First-principles data

Compound & Symmetry & System & Theory & Defect formation energy [eV] \\
\hline
CuNi$_{4}$Zr & F$\bar{4}$3m & neutral copper-on-zirconium antisite defect ($\mathrm{Cu_{Zr}}$), supercell size: 24 atoms, reference: pure elements & r2SCAN+SOC & 3.97 \\